First-principles data

Within optB88-vdW//r2SCAN+rVV10, the reaction O-H* + Mo(PhEt)2 → O-Mo(PhEt)(PhEt·H)* (Mo(PhEt)2 = bis(ethylbenzene)molybdenum) on a-HfO2 with a surface OH coverage of 6.7 per nm² (slab cell with a surface area of 1.19 nm²) (remark: not checked against measurements; one patch of a glass that a learned potential made) is found to have a reaction energy from the separated reactants to the adsorbed products of -1.21 eV.